Calculated properties

PBEsol predicts that Cs2S3 (Cmc2_1, No. 36) has a min. optical phonon freq. at Γ (imag. as negative) of 30.16 cm-1.
SevenNet-l3i5+D3(BJ) (machine-learned potential) predicts that NbKS3 (R3m, No. 160) has a min. optical phonon freq. at Γ (imag. as negative) of 54.71 cm-1.
PET-MAD-S 1.6 (machine-learned potential) predicts that In5PAs3Sb (Cm, No. 8) has a min. optical phonon freq. at Γ (imag. as negative) of 43.85 cm-1.
PBEsol predicts that ZnLi3 (Fm-3m, No. 225) has a min. optical phonon freq. at Γ (imag. as negative) of 179.2 cm-1.
PBE+D3(BJ) predicts that ZrWAg2S4 (P3m1) has a min. optical phonon freq. at Γ (imag. as negative) of -30.23 cm-1.
PET-OMat-S (machine-learned potential) gives CaMnBi2 (I-4m2) a min. optical phonon freq. at Γ (imag. as negative) of 26.95 cm-1.
SevenNet-0 (machine-learned potential) gives NiVSi (F-43m, No. 216) a min. optical phonon freq. at Γ (imag. as negative) of 223.1 cm-1.
MACE-MPA-0 (machine-learned potential) predicts that Cu3Ni (I4/mmm, No. 139) has a min. optical phonon freq. at Γ (imag. as negative) of 163.6 cm-1.
PET-OMat-S (machine-learned potential) gives Ni5PtFe6 (P4/mmm, No. 123) a min. optical phonon freq. at Γ (imag. as negative) of 50.04 cm-1.
PET-OMAD-S+D3(BJ) (machine-learned potential) predicts that a sheet of SnPtSe4 has a min. optical phonon freq. at Γ (imag. as negative) of 74.38 cm-1.
CHGNet 0.3.0 (machine-learned potential) predicts that RuSi2 (Fm-3m) (on the lattice of CoSi2) has a min. optical phonon freq. at Γ (imag. as negative) of 89.43 cm-1.
PET-OMat-S (machine-learned potential) predicts that MnHgTe2 (P-4m2, No. 115) (remark: not the ground state) has a min. optical phonon freq. at Γ (imag. as negative) of 30.03 cm-1.
GFN1-xTB (tight binding) predicts that Ge3Sn (P-3m1) (-1.6% biaxial strain in the (0001) plane) has a min. optical phonon freq. at Γ (imag. as negative) of 26.13 cm-1.
SevenNet-l3i5 (machine-learned potential) predicts that Bi2Mg (P6/mmm, No. 191) has a min. optical phonon freq. at Γ (imag. as negative) of -77.75 cm-1.
PET-OMat-S (machine-learned potential) gives IrCo2Ni (P4/mmm) (remark: not the ground state) a min. optical phonon freq. at Γ (imag. as negative) of 121.8 cm-1.
PBE+D3(BJ) predicts that Al2MgS2Se2 (R-3m, No. 166) ((0001) biaxial strain, ε = -1.6%) has a min. optical phonon freq. at Γ (imag. as negative) of 40.21 cm-1.
MACE-MPA-0 (machine-learned potential) predicts that a sheet of BiTeI has a min. optical phonon freq. at Γ (imag. as negative) of 64.37 cm-1.
EAM (force field) predicts that WTi (P2_1/m, No. 11) ((001) biaxial strain, ε = +1%) has a min. optical phonon freq. at Γ (imag. as negative) of 94.90 cm-1.
Tersoff (force field) predicts that α-quartz SiO2 ((0001) biaxial strain, ε = +1.5%) has a min. optical phonon freq. at Γ (imag. as negative) of 139.9 cm-1.
rVV10 gives NbFeTe2Se2 (P-6m2, No. 187) a min. optical phonon freq. at Γ (imag. as negative) of 14.24 cm-1.
r2SCAN gives WGe2 (I4/mmm, No. 139) (under 4.5 GPa) a min. optical phonon freq. at Γ (imag. as negative) of 176.3 cm-1.
PET-OMat-S (machine-learned potential) gives Ru6GeSi (P4/mmm) a min. optical phonon freq. at Γ (imag. as negative) of -73.04 cm-1.
PBEsol predicts that Cr3Si-type PtNb3 (under 4 GPa) has a min. optical phonon freq. at Γ (imag. as negative) of 71.27 cm-1.
PBEsol predicts that ZrHfSe4 (P-4m2, No. 115) has a min. optical phonon freq. at Γ (imag. as negative) of -51.51 cm-1.